Q: What does v2-sregTM give for the Va_Al^{0} defect (4-fold site) in BaAgAl3 (space group I4mm) (cell size N_atoms = 25)?
A: The density of electronic states g(E) within roughly 0.4 eV on either side of the Fermi level is 0.427 states/eV per atom.

Task: estimate the GGA-PBEsol result for Sr4MnSnO8 (space group P4/mmm) (remark: not the ground state).
Answer: density of electronic states g(E) within roughly 0.4 eV on either side of the Fermi level 0.198 states/eV per atom, spin polarisation near the Fermi level 80.65 % and maximum local spin moment 2.469 μB